DFT results

- LaTiNO₂ in P1, #1, arsenic-on-oxygen substitution (site 6 of 8), 6.25% As: DFT-r2SCAN net spin moment of the cell 1 μB, largest spin moment on one atom 0.272 μB
- CaRhGa₃ in I4mm, #107: rMS-RPBEl density of states within about 0.4 eV of the Fermi level 0.462 states/eV per atom
- PdAu8 in I4/mmm, (110) surface, 18.2 Å film: DFT-HSE06 (remark: doubtful: it includes the strain energy of another functional's geometry) surface energy 0.99 J/m2
- TaMoW₂Se₈ in Pmm2, #25: rev-vdW-DF2 density of states within about 0.4 eV of the Fermi level 0.319 states/eV per atom, energy of mixing from TaW3Se8 and TaMo3Se8 in the Pmm2 structure -0.753 meV/atom
- Ta₂Si in I4/mcm, #140, palladium-on-silicon substitution, 1 in 8: PBEsol+DMFT largest lasting moment of a d shell in the paramagnet 0.015 μB, largest instantaneous moment of a d shell 0.910 μB
- ordered PdSe₀.₅Te₀.₇₅S₀.₇₅ in P1, #1: rVV10 density 6.653 g/cm³, mean distance to the nearest neighbour 2.501 Å, lattice constant a 6.353 Å, lattice constant b 6.414 Å, lattice constant c 6.510 Å, mean distance from S to its nearest neighbour 2.203 Å
- ceria (CeO2) in Fm-3m, (111) surface, 9.3 Å film: r2SCAN+SOC surface energy 0.86 J/m2; vs experiment: CeO2 (Fm-3m): mean surface energy 0.86 J/m² (surface enthalpy, hydrated surface, averaged over facets, calorimetry on nanoparticles)
- RuAsO₄ in I4₁md, #109, nitrogen-on-oxygen substitution (next to 2 As and 1 Ru), 1 in 16: MACE-MPA-0 (machine-learned potential) substitution energy 2.91 eV
- ordered Ta₀.₅Nb₀.₅P in C2, #5, neutral tantalum monovacancy (site 2 of 2), 36-atom cell: DFT-PBEsol calculated gap between filled and empty levels 0.000 eV
- La₂CuO₄ in Cmce, #64, strontium-on-lanthanum substitution, 1 in 8: DFT-r2SCAN (remark: doubtful: a missing or small moment may come from starting with too little spin, or none) density of states within about 0.4 eV of the Fermi level 0.150 states/eV per atom
- Pb₂O₃ in P2₁/c, #14, (0 0 1) surface plane, 14.4 Å film: DFT-PBEsol surface energy 0.71 J/m2
- TiNb₂Ga₂ in P4/mbm, #127: DFT-PBEsol elastic constant C33 260.0 GPa, elastic constant C44 136.3 GPa, Poisson's ratio (Hill average) 0.238, longitudinal speed of sound in a polycrystal 6.327 km/s, transverse speed of sound in a polycrystal 3.709 km/s, elastic Debye temperature 483.4 K
- Ba3SrNb2O9 in P-3m1, H substituting for O (6-fold site), 1 in 18: DFT-r2SCAN substitution energy 5.07 eV
- ordered InP₀.₂As₀.₈ in I4/mmm, #139, (1 1 0) surface plane, 11.2 Å film: DFT-PBEsol (remark: doubtful) density of states within about 0.2 eV of the Fermi level 0.573 states/eV per atom
- Ti₆O₇ in C2/m, #12: DFT-HSE06 density of states within about 0.4 eV of the Fermi level 0.190 states/eV per atom
- WVS₃Se in Imm2, #44, neutral tungsten monovacancy, 24-atom cell: r2SCAN+D3(BJ) mean outward shift of the defect site's first shell of neighbours 0.019 Å, largest shift of a host atom 0.487 Å
- ordered Cd₀.₂₅Zn₀.₇₅Se₀.₅Te₀.₅ in Amm2, #38, antimony-on-tellurium substitution (next to 2 Cd and 2 Zn), 1 in 8: DFT-r2SCAN lattice constant a 4.162 Å, lattice constant b 8.578 Å, lattice constant c 12.11 Å, mean distance from the doped site to its 4 nearest neighbours 2.666 Å, change in volume per atom -0.263 %
- GaS in I4/mcm, #140: MACE-MPA-0 (machine-learned potential) energy of formation -0.48 eV/atom; vs experiment: GaS (P63/mmc): formation enthalpy -50 kcal/mol (298 K)
- D03 Mg₃Y, neutral magnesium monovacancy (next to 8 Mg), 32-atom cell: DFT-HSE06 density of states within about 0.4 eV of the Fermi level 0.419 states/eV per atom
- Sn2SiSe4 in Cm: DFT-r2SCAN hole mass (harmonic mean over directions) 0.234 m_e
- spinel Mg₂GeO₄, palladium-on-germanium substitution, 1 in 8: DFT-HSE06 calculated widest gap near the Fermi level 2.155 eV, calculated gap between filled and empty levels 1.289 eV, net spin moment of the cell 2 μB, largest spin moment on one atom 1.023 μB; vs experiment: Mg2GeO4 (spinel, Fd-3m): optical gap 5.1 eV (film, spectroscopic ellipsometry)
- Ni3Cu in P4/mmm, (110) surface, 5.2 Å film: r2SCAN+rVV10 density of states within about 0.2 eV of the Fermi level 1.117 states/eV per atom, spin polarisation near the Fermi level -72.24 %, largest spin moment on one atom 0.862 μB
- WAl in Fd-3m, (111) surface, 10.8 Å film: DFT (LDA) work function 4.73 eV
- Ba₃Pd₂Ga₂ in Immm, #71, (1 0 0) surface plane, 10.9 Å film: HSE12 work function 2.48 eV